Simulation summary

We ran r2SCAN on titanium monoaluminide [P4/nmm, no. 129] (uniaxial [100] strain of -1.5%, laterally clamped) and found that its average nearest-neighbor distance is 2.789 Å, its shortest Al–neighbor distance in the first coordination shell is 2.789 Å and its longest Al–X distance (X = first-shell neighbor) is 2.831 Å.
We ran PBEsol on an isolated sheet of GeSSe (remark: doubtful: the k-mesh, or the interpolation on it, may be too coarse) and found that its average nearest-neighbor distance is 2.463 Å and its geometric thickness (center to center of the outermost atoms) is 2.904 Å.
We ran PBE on HfSiO4 [P-4m2] (at 20 GPa) (remark: doubtful) and found that its average nearest-neighbor distance is 1.863 Å.
When ZnS₃ [Pmm2, no. 25] (lattice fixed to that of MgS₃) is calculated with PBEsol (remark: doubtful: the k-mesh, or the interpolation on it, may be too coarse), the average nearest-neighbor distance is 2.342 Å and the mean bond length between the Zn site and its 6 nearest neighbours is 2.708 Å.
When Ga₂AsSb [P-4m2, no. 115] (lattice fixed to that of In₂AsSb) is calculated with PBEsol, the average nearest-neighbor distance is 2.698 Å and the mean bond length between the Ga site and its 4 nearest neighbours is 2.725 Å.
We ran PBEsol on InAuO [P4/mmm] (remark: doubtful) and found that its average nearest-neighbor distance is 2.324 Å, its lattice parameter a is 3.334 Å, its unit-cell edge length c is 4.616 Å and its mean bond length between the Au site and its 4 nearest neighbours is 2.357 Å.
We ran LDA on orthorhombic magnesium silicon nitride [Pna2₁, no. 33] (+4.5% [010]/[001] shear strain) and found that its average nearest-neighbor distance is 1.815 Å, its shortest N–neighbor distance in the first coordination shell is 1.718 Å and its longest N–X distance (X = first-shell neighbor) is 1.759 Å.
We ran PBE on Ag₅InSn₂ [Pmm2, no. 25] (+2.4% biaxial strain in (010), no Poisson relaxation) and found that its average nearest-neighbor distance is 3.031 Å, its shortest In–neighbor distance in the first coordination shell is 3.032 Å and its longest In–X distance (X = first-shell neighbor) is 3.361 Å.
When zeta phase FeZn₁₃ (+1.6% biaxial strain in (001), no Poisson relaxation) is calculated with PBEsol, the average nearest-neighbor distance is 2.540 Å, the shortest Zn–neighbor distance in the first coordination shell is 2.493 Å and the longest Zn–X distance (X = first-shell neighbor) is 3.115 Å.
When HfZrSe4 [C2/m] (+2.25% shear strain between [010] and [001]) is calculated with PBE+D3(BJ), the average nearest-neighbor distance is 2.664 Å, the shortest Zr–neighbor distance in the first coordination shell is 2.676 Å and the longest Zr–X distance (X = first-shell neighbor) is 2.694 Å.
We ran PBEsol on Al₈BC₅ [R-3m, no. 166] (uniaxial [0001] strain of +1.6%, laterally clamped) and found that its average nearest-neighbor distance is 1.997 Å, its shortest C–neighbor distance in the first coordination shell is 1.942 Å and its longest C–X distance (X = first-shell neighbor) is 2.225 Å.
We ran PBEsol on CaGe2 [R-3m] (on the lattice of CaSi2) and found that its average nearest-neighbor distance is 2.625 Å and its mean bond length between the Ge site and its 3 nearest neighbours is 2.475 Å.
When Ni₂GeSi [Pmc2₁, no. 26] (+3% biaxial strain in (010), no Poisson relaxation) is calculated with PBEsol, the average nearest-neighbor distance is 2.324 Å, the shortest Ge–neighbor distance in the first coordination shell is 2.350 Å and the longest Ge–X distance (X = first-shell neighbor) is 2.477 Å.
When an isolated sheet of Hf₃S₅Se (in-plane strain: +1.5%, biaxial) is calculated with PBEsol, the average nearest-neighbor distance is 2.550 Å, the geometric thickness (center to center of the outermost atoms) is 3.009 Å, the shortest Se–neighbor distance in the first coordination shell is 2.673 Å and the longest Se–X distance (X = first-shell neighbor) is 2.673 Å.
We ran PBEsol on LiCuAl₂ [Fm-3m, no. 225] (lattice fixed to that of LiPdAl₂) and found that its average nearest-neighbor distance is 2.619 Å and its mean bond length between the Cu site and its 8 nearest neighbours is 2.619 Å.
When an isolated sheet of Hf₂MoS₆ is calculated with PBEsol, the average nearest-neighbor distance is 2.468 Å, the geometric thickness (center to center of the outermost atoms) is 3.015 Å, the lattice parameter a is 3.433 Å, the b is 17.96 Å and the mean bond length between the Mo site and its 6 nearest neighbours is 2.442 Å.